DFT results

Compound  Symmetry  Case  Functional  Remark  Total energy with respect to the Imma structure [meV per atom]
rhombohedral cadmium metatitanate  R3c  -  PBE+U  doubtful: it includes the strain energy of another functional's geometry  -8.52
cubic dicadmium stannate  -  -  r²SCAN  doubtful: it includes the strain energy of another functional's geometry  101.0
LaAlO3  I4/mcm  -  PBEsol  -  0.24
cubic strontium tin oxide  -  -  rigid-ion Morse (force field)  -  3.84
fluorite-type silicon(IV) oxide  Fm-3m  -  PBEsol  -  1115
cubic Ca3GeS  Pm-3m  -  PBEsol  -  155.5
cubic barium lead oxide  -  -  AM05  doubtful: it includes the strain energy of another functional's geometry  27.28
WMo  Imma  started as C2/m  r2SCAN+SOC  doubtful: it includes the strain energy of another functional's geometry  1.61
MgAl2O4 spinel  Fd-3m  -  r²SCAN  doubtful: it includes the strain energy of another functional's geometry  -37.62